When RbCaH$_{2}$F [P4/mmm, no. 123] is calculated with r2SCAN shifted to the HSE06 gap, the optical absorption edge at 1 μm⁻¹ (direct transitions only) is 4.27 eV, the calculated absorption onset relative to the band gap is 0.03 eV, the optical absorption edge at 10 μm⁻¹ (direct transitions only) is 5.74 eV, the linear absorption coefficient (direct transitions, 589 nm) is 0.00 per μm and the η$_{max}$ of an ideal 0.5 μm thick solar cell (direct transitions only) is 0.0 %.